At the DD-RSH-CAM with spin-orbit coupling level, Sr6BiAlB6O18 (R-3, No. 148) shows a theoretical lowest direct band-to-band transition energy minus band gap in DD-RSH-CAM of 0.08 eV.